r²SCAN+rVV10 run on majindeite (Mg2Mo3O8) finished: ρ = 5.47 g/cm3, E_compound − E_competing phases = -50 meV per atom, E_coh = 5.89 eV atom⁻¹
r2SCAN run on Ce3Ga5O12 in Ia-3d, cubic finished: E_f = -2.73 eV atom⁻¹
HSE06 run on Ba10V6O25 in P-6, hexagonal finished: theoretical smallest valence-to-conduction band separation at the same k-point = 3.68 eV, theoretical SOC-corrected band gap = 3.66 eV
r2SCAN run on Hf12Re3Os6Ag5(100) surface in Cmmm, orthorhombic (remark: on (100), next to Ag and Hf) finished: r2SCAN final-state (FS) energy of H2O split into neighbouring adsorbates = -0.90 eV